When HCOOH(a) → COOH(a) + H(a) on the Mo(110) surface with a preadsorbed fluorine density of 7.1 atoms/nm² (slab cell with a surface area of 1.12 nm²) is calculated with harmonic transition-state theory on optB88-vdW//rev-vdW-DF2 (remark: the same calculation in rev-vdW-DF2 missed its lab check on clean surfaces' barriers; the layer rearranges into a higher form than its reference, and a lower one may exist; the barrier may be too high, as the path starts above the reactants' lowest state), the 200 °C forward rate constant, log10(k/s⁻¹) is 8.2, the 300 °C forward rate constant, log10(k/s⁻¹) is 9.2 and the 400 °C forward rate constant, log10(k/s⁻¹) is 9.8. When an isolated Ru adatom on one W layer pseudomorphic with Ta(110) is calculated with RPBE (remark: the same calculation in r2SCAN+rVV10 missed its lab check on metal adatoms; the added element's arrangement is assumed), the adatom adsorption energy, E_ads = E(slab+atom) − E(slab) − E(atom) is -5.979 eV. We ran HSE06 on an O atom (bonded to 2 Si at 1.61 to 1.63 Å with an angle of 134°; 0.4 Å into the amorphous HfO2 from the SiO2/HfO2 interface nearest the channel's upper face) in a stack of HfO2/SiO2 on Si(110) (remark: one small model of the interface) and found that its ground-state IAO charge of O is -0.91 e. When substitutional Ta on the W site next to Se vacancy in freestanding 2H-WSe2 monolayer is calculated with HSE06 (remark: such sites, shapes and spins missed their lab check), the total spin magnetisation (q = -1) is 0.0 μB, the d_min(Ta–Se) in charge state -1 is 2.55 Å and the Q_B(Ta) at q = -1 is 1.52 e.